compound & symmetry & method & remark & enthalpy of formation [eV/atom] \\
\hline
Ba8H2OP4 & I4/mmm, No. 139 & BLYP & doubtful: it includes the strain energy of another functional's geometry & -1.08 \\
IrCo2RuSi4 & Pm & DFT-PBE & doubtful: it includes the strain energy of another functional's geometry & -0.50 \\